Calculated properties

rhombohedral TiMn2Ba4SiO12 (R-3m) by r2SCAN => density 6.08 g/cm³, energy above competing phases 35 meV/atom, cohesive energy 5.84 eV/atom